Computed values

rev-vdW-DF2//r2SCAN+rVV10 predicts that the reaction [C2H6N]* + AlMe3 → Me* + [C2H6N]AlMe2 (AlMe3 = trimethylaluminium) at a full inhibitor layer of bis(dimethylamino)dimethylsilane (bound by SiMe2(NMe2)2 → SiC4H12N* + C2H6N*; 1.3 per nm²) on W(110) (clean surface) (cell footprint 1.48 nm²) (remark: not checked against measurements; from a constrained structure, not a true saddle) has an apparent activation energy relative to the separated reactants of -0.62 eV.

rev-vdW-DF2//r2SCAN+rVV10 predicts that the reaction Ru(dmbd)(CO)3 → Ru(CO)3* + dmbd* (Ru(dmbd)(CO)3 = tricarbonyl(2,3-dimethylbutadiene)ruthenium) at a full inhibitor layer of trimethoxy(propyl)silane (bound by Si(nPr)(OMe)3 → SiC5H13O2* + CH3O*; 1.7 per nm²), less one molecule per cell, on pristine TiN(100) (cell footprint 1.78 nm²) (remark: not checked against measurements; an unconfirmed saddle) has an apparent activation energy relative to the separated reactants of -0.10 eV, an activation barrier from the adsorbed state of 1.07 eV and a ΔE$_{TS}$, inhibited minus uninhibited surface, each at its best site of 0.39 eV.

ωB97M-V//r2SCAN+rVV10 gives the reaction Ta(NMe2)5 → Ta(NMe2)4* + NMe2* (Ta(NMe2)5 = pentakis(dimethylamido)tantalum) on a-Al$_{2}$O$_{3}$ (7.2 OH/nm²) (cell footprint 1.11 nm²) (remark: r2SCAN+rVV10 missed its lab check on barriers; a higher saddle may lie on the way; a lower path may exist; crowded by its periodic images; one patch of a glass that a learned potential made; other bonds change too; the slab has a lower form) an apparent activation energy relative to the separated reactants of 1.15 eV.

r2SCAN+rVV10 predicts that the reaction [C2H5O]* + HfCp(NMe2)3 → NMe2* + [C2H5O]Hf(C5H5)(NMe2)2 (HfCp(NMe2)3 = (cyclopentadienyl)tris(dimethylamido)hafnium) at a full inhibitor layer of ethanol (bound by EtOH → C2H5O* + ½ H2; 4.7 per nm²) on bare Cu(111) (1.48 nm² cell) (remark: not checked against measurements; an unconfirmed saddle) has an apparent activation energy relative to the separated reactants of 0.75 eV and an activation barrier from the adsorbed state of 1.32 eV.

PBE0-D3(BJ) on r2SCAN+rVV10 geometries predicts that the reaction Ti-O + H2 → Ti-H + H-O of one molecule with one Ti-O bond in vitreous TiO$_{2}$ (attack at the Ti of one TiO5 unit, 1.82 Å bond picked for low final-state energy, leaving O shared by 2 Ti with a bridging angle of 146°) (remark: barely checked against measurements; a learned potential made the glass; other bonds change too; probably about 0.2 eV too low, to judge by coupled cluster on molecules; the search is unsure in glasses with a metal; reducing the cations instead may be far more favourable; the attacked bond doesn't fully break) has an energy of the activated complex relative to the free gas and the bare glass of 1.29 eV and a reaction barrier measured from the molecule's most stable state beside the bond of 0.67 eV.

rev-vdW-DF2//r2SCAN+rVV10 predicts that the reaction [C11H19O2]* + MoCl5 → Cl* + [C11H19O2]MoCl4* at a full inhibitor layer of 2,2,6,6-tetramethyl-3,5-heptanedione (enol) (bound by Hthd + OH* → C11H19O2* + H2O; 1.4 per nm²), less one molecule per cell, on a-SiO$_{2}$ (4.1 OH/nm²) (cell footprint 1.45 nm²) (remark: not checked against measurements; from a constrained structure, not a true saddle; one patch of a glass that a learned potential made; the slab has a lower form) has an apparent activation energy relative to the separated reactants of 2.93 eV and an activation barrier from the adsorbed state of 4.02 eV.

r2SCAN+rVV10 gives the reaction Hf(OtBu)4 → C16H35HfO4* + H* (by C-H scission; Hf(OtBu)4 = tetrakis(tert-butoxo)hafnium) at a full inhibitor layer of butylphosphonic acid (bound by BuPO3H2 → PC4H10O3* + ½ H2; 5.7 per nm²), less one molecule per cell, on Ru(0001) (clean surface) (cell footprint 1.57 nm²) (remark: not checked against measurements; from a constrained structure, not a true saddle; the reference layer relaxed to a lower form) an apparent activation energy relative to the separated reactants of 3.04 eV, an activation barrier from the adsorbed state of 3.92 eV and a ΔE$_{TS}$, inhibited minus uninhibited surface, each at its best site of 5.36 eV.

r2SCAN+rVV10 predicts that the reaction [C2H3O2]* + MoF6 → F* + [C2H3O2]MoF5 at a full inhibitor layer of acetic acid (bound by AcOH + NH2* → C2H3O2* + NH3; 4.3 per nm²) on amorphous Si$_{3}$N$_{4}$ film surface with NH$_{2}$ and NH site densities of 4.3 and 4.3 nm⁻², respectively (cell footprint 1.16 nm²) (remark: not checked against measurements; from a constrained structure, not a true saddle; its edge-sharing tetrahedra may be unusually reactive; one patch of a glass that a learned potential made; the slab has a lower form) has an apparent activation energy relative to the separated reactants of 0.50 eV and an activation barrier from the adsorbed state of 1.10 eV.

rev-vdW-DF2 on r2SCAN+rVV10 geometries predicts that the reaction Si-O + H2O → Si-OH + H-O of one molecule with one Si-O bond in amorphous Al2SiO5 (at one 1.61 Å bond picked for a low transition state, with the attacked Si bonded to 4 O, and the leaving O to 1 Si and 1 Al at an angle of 122° to the bond) (remark: barely checked against measurements; a learned potential made the glass; other bonds change too; probably about 0.2 eV too low, to judge by coupled cluster on molecules; the search is unsure in glasses with a metal; the attacked bond doesn't fully break) has an energy of the activated complex relative to the free gas and the bare glass of -0.13 eV.

HSE06-D3(BJ)//r2SCAN+rVV10 predicts that the reaction O-H* + Ru(EtCp)2 → O-Ru(EtCp)* + EtCpH (Ru(EtCp)2 = bis(ethylcyclopentadienyl)ruthenium) at a full inhibitor layer of ethanol (bound by EtOH + OH* → C2H5O* + H2O; 4.7 per nm²), less one molecule per cell, on a-Ta$_{2}$O$_{5}$ (4.7 OH/nm²) (cell footprint 1.27 nm²) (remark: not checked against measurements; from a constrained structure, not a true saddle; one patch of a glass that a learned potential made; the slab has a lower form) has an apparent activation energy relative to the separated reactants of 1.08 eV, an activation barrier from the adsorbed state of 2.01 eV and a ΔE$_{TS}$, inhibited minus uninhibited surface, each at its best site of 0.99 eV.

rev-vdW-DF2//r2SCAN+rVV10 gives the reaction [C5H7O2]* + Ru(EtCp)2 → EtCp* + [C5H7O2]Ru(EtCp)* (Ru(EtCp)2 = bis(ethylcyclopentadienyl)ruthenium) at a full inhibitor layer of acetylacetone (enol) (bound by Hacac → C5H7O2* + ½ H2; 3.3 per nm²) on bare Mo(110) (1.54 nm² cell) (remark: not checked against measurements; from a constrained structure, not a true saddle) an apparent activation energy relative to the separated reactants of 4.99 eV and an activation barrier from the adsorbed state of 5.56 eV.

r2SCAN+rVV10 predicts that the reaction O-H* + Ru(tmm)(CO)3 → O-Ru(CO)3(tmm·H)* (Ru(tmm)(CO)3 = tricarbonyl(trimethylenemethane)ruthenium) at a full inhibitor layer of (dimethylamino)trimethylsilane (bound by SiMe3(NMe2) + H* → SiC3H9* + C2H7N; 2.5 per nm²) on amorphous Si$_{2}$N$_{2}$O (1.7 NH$_{2}$/nm², 3.4 OH/nm², 3.4 NH/nm²) (cell footprint 1.18 nm²) (remark: not checked against measurements; from a constrained structure, not a true saddle; its edge-sharing tetrahedra may be unusually reactive; one patch of a glass that a learned potential made; the slab has a lower form) has an apparent activation energy relative to the separated reactants of 3.25 eV, an activation barrier from the adsorbed state of 3.73 eV and a ΔE$_{TS}$, inhibited minus uninhibited surface, each at its best site of 2.95 eV.

rev-vdW-DF2//r2SCAN+rVV10 gives the reaction O-[C8H11O2Si]* + Hf(NMe2)4 → O-Hf(NMe2)3* + [C8H11O2Si]NMe2* (Hf(NMe2)4 = tetrakis(dimethylamido)hafnium) at a full inhibitor layer of trimethoxy(phenyl)silane (bound by SiPh(OMe)3 + H* → SiC8H11O2* + CH4O; 2.5 per nm²), less one molecule per cell, on a-HfO$_{2}$ (6.7 OH/nm²) (cell footprint 1.19 nm²) (remark: not checked against measurements; an unconfirmed saddle; one patch of a glass that a learned potential made; the reference layer relaxed to a lower form) an apparent activation energy relative to the separated reactants of 0.67 eV and an activation barrier from the adsorbed state of 1.49 eV.

rev-vdW-DF2 on r2SCAN+rVV10 geometries gives the reaction S-S + HF → S-F + H-S of one molecule with one S-S bond in vitreous GeS$_{2}$ (at one 2.05 Å bond picked as typical, with the attacked S bonded to 1 S and 1 Ge, and the leaving S to 2 S at an angle of 107° to the bond) (remark: barely checked against measurements; a learned potential made the glass; other bonds change too; probably about 0.2 eV too low, to judge by coupled cluster on molecules; the highest of 2 saddles; a higher saddle may lie on the way) an energy of the activated complex relative to the free gas and the bare glass of 2.14 eV and a reaction barrier measured from the molecule's most stable state beside the bond of 2.46 eV.

r2SCAN on r2SCAN+rVV10 geometries predicts that the reaction Si-O + HBr → Si-Br + H-O of one molecule with one Si-O bond in organosilicate glass (SiCOH) with CH3/Si = 2/3 (Si$_{27}$C$_{18}$O$_{45}$H$_{54}$ model) (for one representative 1.62 Å Si–O bond, attacked Si coordinated by 4 O, leaving O by 2 Si, Si–O–Si angle 139°) (remark: barely checked against measurements; the glass is a bond-switching model; probably about 0.2 eV too low, to judge by coupled cluster on molecules) has an energy of the activated complex relative to the free gas and the bare glass of 1.51 eV and a reaction barrier measured from the molecule's most stable state beside the bond of 1.64 eV.

r2SCAN+rVV10 predicts that the reaction MoO2(acac)2 → MoO(acac)2* + O* (with further changes of bonds; MoO2(acac)2 = bis(acetylacetonato)dioxomolybdenum) on bare C54-TiSi2(001) (1.57 nm² cell) (remark: this method missed its lab check on barriers; a higher saddle may lie on the way; other bonds change too; the slab has a lower form) has an apparent activation energy relative to the separated reactants of -5.74 eV and a max ΔE‡ from a minimum on the path of 0.04 eV.

PBE0-D3(BJ) on r2SCAN+rVV10 geometries gives the reaction Si-O + H2O → Si-OH + H-O of one molecule with one Si-O bond in borosilicate glass with four B to 15 Si (modelled as Si30B8O72) (at one 1.62 Å bond picked as typical, with the attacked Si bonded to 4 O, and the leaving O to 2 Si at an angle of 136° to the bond) (remark: barely checked against measurements; the glass is a bond-switching model; probably about 0.2 eV too low, to judge by coupled cluster on molecules; the highest of 2 saddles) an energy of the activated complex relative to the free gas and the bare glass of 1.37 eV and a reaction barrier measured from the molecule's most stable state beside the bond of 1.34 eV.

r2SCAN+rVV10 gives the reaction Ru(tmm)(CO)3 → Ru(tmm)(CO)2* + CO (Ru(tmm)(CO)3 = tricarbonyl(trimethylenemethane)ruthenium) at a full inhibitor layer of acetic acid (bound by AcOH + OH* → C2H3O2* + H2O; 5.6 per nm²), less one molecule per cell, on Cu2O(100) with 5.6 bridging OH per nm² (a model of copper's native oxide) (1.43 nm² cell) (remark: not checked against measurements) an apparent activation energy relative to the separated reactants of 1.48 eV, an activation barrier from the adsorbed state of 2.18 eV, a ΔE$_{TS}$, inhibited minus uninhibited surface, each at its best site of 1.01 eV, a reaction energy to the adsorbed products, relative to the separated reactants of 1.07 eV and a net reaction energy with reactants and products at infinite separation of 1.27 eV.

r2SCAN on r2SCAN+rVV10 geometries gives the reaction Si-H + HBr → Si-Br + H2 of one molecule with one Si-H bond in amorphous hydrogenated silicon carbonitride (a-SiCN:H) containing 39 at.% hydrogen (Si$_{36}$N$_{22}$C$_{28}$H$_{54}$ model) (one representative bond, length 1.49 Å, reacting Si center with 2 H and 2 C neighbors, departing H with 1 Si) (remark: barely checked against measurements; the glass is a bond-switching model; probably about 0.2 eV too low, to judge by coupled cluster on molecules) an energy of the activated complex relative to the free gas and the bare glass of 1.30 eV and a reaction barrier measured from the molecule's most stable state beside the bond of 1.38 eV.

ωB97M-V//r2SCAN+rVV10 predicts that the reaction O-H* + MoO2Cl2 → O-MoO2Cl* + HCl at a full inhibitor layer of bis(dimethylamino)dimethylsilane (bound by SiMe2(NMe2)2 + 2 H* → SiC4H13N* + C2H7N; 2.0 per nm²), less one molecule per cell, on a-WO$_{3}$ with 4.1 OH/nm² (W native oxide model) (cell footprint 1.46 nm²) (remark: not checked against measurements; from a constrained structure, not a true saddle; one patch of a glass that a learned potential made) has an apparent activation energy relative to the separated reactants of -0.58 eV, an activation barrier from the adsorbed state of 0.63 eV and a ΔE$_{TS}$, inhibited minus uninhibited surface, each at its best site of -0.37 eV.

r2SCAN on r2SCAN+rVV10 geometries gives the reaction Si-O + H2O → Si-OH + H-O of one molecule with one Si-O bond in vitreous Na$_{2}$Si$_{2}$O$_{5}$ (at a representative 1.56 Å Si–O bond, attacked Si coordinated by 4 O, leaving O by 1 Si and 3 Na at 112°, 113° and 144° to the bond) (remark: barely checked against measurements; a learned potential made the glass; other bonds change too; probably about 0.2 eV too low, to judge by coupled cluster on molecules; the search is unsure in glasses with a metal; the attacked bond doesn't fully break; includes a lasting rearrangement of the glass) an energy of the activated complex relative to the free gas and the bare glass of 1.23 eV.

PBE0-D3(BJ) on r2SCAN+rVV10 geometries gives the reaction Zr-O + H2 → Zr-H + H-O of one molecule with one Zr-O bond in vitreous ZrO$_{2}$ (single typical site: bond length 2.13 Å, Zr under attack with 6 O neighbors, departing O with 3 Zr neighbors and angles to the bond of 110° and 143°) (remark: barely checked against measurements; a learned potential made the glass; other bonds change too; probably about 0.2 eV too low, to judge by coupled cluster on molecules; the search is unsure in glasses with a metal; the attacked bond doesn't fully break) an energy of the activated complex relative to the free gas and the bare glass of 2.12 eV and a reaction barrier measured from the molecule's most stable state beside the bond of 0.69 eV.